- zeta-Fe2N-type CV2(0 0 1) surface, 12.5 Å thick: r2SCAN+D3(BJ) work function 3.30 eV
- Zr2Co2Al(0 1 0) surface [Immm, No. 71], 7.8 Å thick: HSE06 work function 3.96 eV